{"formula": "C6H16N6O6", "sg": "P21/c", "xc": "r2SCAN+rVV10", "energy spacing of the two uppermost valence bands [eV]": 0.00}